revPBE predicts that CdSiP2 (I-42d) has an ω<sub>max</sub>(Γ) with LO-TO splitting of 475 1/cm.
r2SCAN+rVV10 predicts that perovskite potassium trifluorocuprate(II) (I4/mcm) (remark: with HSE06's ε∞) has an ω<sub>max</sub>(Γ) with LO-TO splitting of 576 1/cm.
OFR2 gives MAX-phase V<sub>2</sub>GeC (remark: the same as without the splitting, since it is a metal in OFR2) an ω<sub>max</sub>(Γ) with LO-TO splitting of 666 1/cm.
rev-vdW-DF2 gives platinum(IV) selenide (PtSe<sub>2</sub>) (P-3m1) (remark: the same as without the splitting, since it is a metal in rev-vdW-DF2) an ω<sub>max</sub>(Γ) with LO-TO splitting of 213 1/cm.
revPBE gives wittichenite (BiCu<sub>3</sub>S<sub>3</sub>) an ω<sub>max</sub>(Γ) with LO-TO splitting of 314 1/cm.
HSE06+D3 predicts that Ti2InC (P63/mmc) (remark: the same as without the splitting, since it is a metal in HSE06+D3) has an ω<sub>max</sub>(Γ) with LO-TO splitting of 687 1/cm.
DFT (PBEsol) predicts that rock-salt rubidium iodide has an ω<sub>max</sub>(Γ) with LO-TO splitting of 100 1/cm and a longitudinal-optical (LO) phonon frequency at the Brillouin zone center of 100 1/cm. Measurements on it find a zone-centre LO phonon of 106 cm⁻¹ (NaCl structure, hyper-Raman).
revPBE predicts that orthorhombic palladium diselenide (remark: it relaxed far from the starting structure) has an ω<sub>max</sub>(Γ) with LO-TO splitting of 252 1/cm.
r2SCAN+rVV10 gives ZnWO4 (P2/c) an ω<sub>max</sub>(Γ) with LO-TO splitting of 906 1/cm.
r2SCAN+U, harmonic gives schafarzikite (FeSb<sub>2</sub>O<sub>4</sub>) (remark: with Born charges and ε∞ in PBEsol+U) an ω<sub>max</sub>(Γ) with LO-TO splitting of 731 1/cm.
r2SCAN+D4 gives rock-salt AgBr (Fm-3m) an ω<sub>max</sub>(Γ) with LO-TO splitting of 131 1/cm and a longitudinal-optical (LO) phonon frequency at the Brillouin zone center of 131 1/cm. In experiments on it, the zone-centre LO phonon is 138 cm⁻¹ (NaCl type).
PBEsol, harmonic, on the crystal relaxed again in that predicts that Sc<sub>3</sub>CrO<sub>6</sub> (R-3) has an ω<sub>max</sub>(Γ) with LO-TO splitting of 710 1/cm.
vdW-DF-cx gives covellite CuS (P63/mmc) (remark: the same as without the splitting, since it is a metal in vdW-DF-cx) an ω<sub>max</sub>(Γ) with LO-TO splitting of 438 1/cm.
revPBE predicts that KF (Fm-3m) has an ω<sub>max</sub>(Γ) with LO-TO splitting of 284 1/cm and a longitudinal-optical (LO) phonon frequency at the Brillouin zone center of 284 1/cm. Experimentally, it has a zone-centre LO phonon of 334 cm⁻¹ (rock salt).
HSE06+D3 predicts that cubic strontium difluoride has an ω<sub>max</sub>(Γ) with LO-TO splitting of 394 1/cm and a longitudinal-optical (LO) phonon frequency at the Brillouin zone center of 394 1/cm. In experiments on it, the zone-centre LO phonon is 366 cm⁻¹ (fluorite).
HSEsol gives geikielite (magnesium titanium trioxide) an ω<sub>max</sub>(Γ) with LO-TO splitting of 841 1/cm.